Simulation summary

Formula; Symmetry; System; Method; Remark; Result
AuBi2In6; #10; (100) surface, slab thickness = 13.4 Å; WC; doubtful: it includes the strain energy of another functional's geometry; E_surf 0.49 J/m^2
InSb-IV; #63; -; HSE; doubtful; mean density of states in a window of roughly ±0.4 eV centred on EF 0.275 states/eV per atom